[PBEsol] AlInSc2N4 (#156), at 12 GPa (remark: without LO-TO splitting): highest zone-center phonon = 766 cm⁻¹